Simulation summary

TiRhP in P-62m, (10-10) surface, 16.2 Å film by MS-PBEl => DOS within ~0.2 eV of E_F 0.786 states/eV per atom
PdMoTi2(1 1 0) surface in Fm-3m, cubic, 11.0 Å film by HSE06 => DOS within ~0.2 eV of E_F 0.516 states/eV per atom
SnGa5Ti4(1 1 0) surface in P4/m, tetragonal, 17.9 Å film by LDA => DOS within ~0.2 eV of E_F 0.739 states/eV per atom
SnInCu(1 1 0) surface in F-43m, cubic, 17.8 Å film by HISS (remark: doubtful) => DOS within ~0.2 eV of E_F 0.257 states/eV per atom
CuPd2V(1 1 0) surface in P4/mmm, tetragonal, 9.6 Å film by vdW-DF3-opt1 => DOS within ~0.2 eV of E_F 0.848 states/eV per atom
TiPd7 in I4/mmm by r²SCAN => DOS within ~0.2 eV of E_F 0.819 states/eV per atom
PtU2C2(1 1 0) surface in I4/mmm, tetragonal, 4.9 Å film by PBEsol => DOS within ~0.2 eV of E_F 2.309 states/eV per atom, spin polarization around the Fermi energy 82.48 %, largest on-site spin moment 1.306 Bohr magnetons
ZrSbSe(1 0 0) surface in Immm, orthorhombic, 9.4 Å film by r²SCAN => DOS within ~0.2 eV of E_F 0.141 states/eV per atom
SnTi4C2P(11-20) surface in P-6m2, hexagonal, 4.7 Å film by PBEsol => DOS within ~0.2 eV of E_F 0.682 states/eV per atom
Mo2WTa, (010)-oriented film, about 9 Å thick (on the ordered crystal's own axes), with Ru for the outermost Mo by HSE06 => DOS within ~0.2 eV of E_F 0.711 states/eV per atom
KRbN4(0 1 0) surface in C2/m, monoclinic, 6.7 Å film by LDA => DOS within ~0.2 eV of E_F 0.670 states/eV per atom
TaMo8 in I4/mmm, (110) surface, 13.3 Å film by PBEsol => DOS within ~0.2 eV of E_F 0.764 states/eV per atom
NiScP(0 0 1) surface in Pnma, orthorhombic, 7.0 Å film by WC => DOS within ~0.2 eV of E_F 0.657 states/eV per atom
InCu2Ag2(10-11) surface in R-3m, rhombohedral, 7.5 Å film by PBEsol (remark: doubtful) => DOS within ~0.2 eV of E_F 0.342 states/eV per atom
CaMgGa3 in I-4m2 by AM05 => DOS within ~0.2 eV of E_F 0.241 states/eV per atom
PtCo4Rh2 in R3m, rhombohedral by PBEsol => DOS within ~0.2 eV of E_F 1.264 states/eV per atom, spin polarization around the Fermi energy -26.41 %, largest on-site spin moment 1.820 Bohr magnetons
InCuRhZr, (110)-oriented film, about 9 Å thick, with Ag for the outermost Cu by r²SCAN => DOS within ~0.2 eV of E_F 0.682 states/eV per atom
NiCo2AgF8, (010)-oriented film, about 10 Å thick (on the ordered crystal's own axes), with H for the outermost F by r²SCAN => DOS within ~0.2 eV of E_F 0.201 states/eV per atom, spin polarization around the Fermi energy -36.25 %, largest on-site spin moment 2.842 Bohr magnetons
Nb5In2 in C2/m by HISS => DOS within ~0.2 eV of E_F 0.565 states/eV per atom
AuMgBa(10-10) surface in P-62m, hexagonal, 14.0 Å film by PBEsol => DOS within ~0.2 eV of E_F 0.763 states/eV per atom
GaPdRu2Sc4(11-20) surface in R-3m, rhombohedral, 6.8 Å film by HSE06 => DOS within ~0.2 eV of E_F 0.498 states/eV per atom
PdPtCa2 in Fm-3m, cubic by BEEF-vdW => DOS within ~0.2 eV of E_F 0.245 states/eV per atom, mean Fermi speed 5.327 10⁵ m/s
NiRh4Ir4, (110)-oriented film, about 11 Å thick (on the ordered crystal's own axes), with Pt for the outermost Ir by HISS => DOS within ~0.2 eV of E_F 0.811 states/eV per atom
AuCo2Hf2 in P4/mbm, tetragonal by r2SCAN+rVV10 => DOS within ~0.2 eV of E_F 0.901 states/eV per atom
WIr3 in Pmmn by OFR2 => DOS within ~0.2 eV of E_F 0.615 states/eV per atom
Cu2NiSr(11-20) surface in R-3m, rhombohedral, 8.2 Å film by HSE06 => DOS within ~0.2 eV of E_F 0.320 states/eV per atom
AlTi2, (010)-oriented film, about 9 Å thick by HISS => DOS within ~0.2 eV of E_F 0.616 states/eV per atom
PtTiSi2(0 1 0) surface in Pmn2_1, orthorhombic, 5.6 Å film by BEEF-vdW => DOS within ~0.2 eV of E_F 0.719 states/eV per atom
IrRu2Si3(1 1 0) surface in P4/mmm, tetragonal, 8.3 Å film by HSEsol (remark: doubtful) => DOS within ~0.2 eV of E_F 0.163 states/eV per atom
Ga2Ni2Ca(1 0 0) surface in I4/mmm, tetragonal, 4.1 Å film by HSE06 (remark: doubtful) => DOS within ~0.2 eV of E_F 0.293 states/eV per atom
Mo13V2(0 0 1) surface in P-1, triclinic, 12.7 Å film by r²SCAN => DOS within ~0.2 eV of E_F 0.722 states/eV per atom
CuMg5(10-10) surface in P-62m, hexagonal, 9.2 Å film by PBEsol => DOS within ~0.2 eV of E_F 0.459 states/eV per atom